Computed values

MnGeTeO6 (space group P-31c) (at 300 K) was studied in r2SCAN+U, where its force from third-order IFCs as % of that from second-order IFCs at classical thermal displacements equals 12, its percentage share of four-phonon interactions in the scattering of heat-conducting phonons equals 5 and its 100 × κC/(κP + κC) equals 3.